Calculated properties

Formula & Space group & System & Method & Defect formation enthalpy ΔHf [eV] \\
\hline
HfTiNi2Ge4 & P4mm & neutral Hf-on-Ni antisite, 32-atom cell, from the pure elements & MACE-MPA-0 (machine-learned potential) & 1.1 \\
Ta₂Nb₄CN₅ & P6̄m2, #187 & neutral V_C, 48-site supercell, all Δμ = 0 relative to the elemental phases & PET-OMat-S (machine-learned potential) & 2.5 \\